First-principles data

- Ti2AlN (P63/mmc), Cr substituting for Ti, 1 in 16: DFT (r2SCAN) unit-cell parameter a 2.967 Å, unit-cell edge length c 13.61 Å, mean dopant-site bond length (CN = 3) 2.073 Å, per-atom volume change ΔV/V$_0$ -0.799 %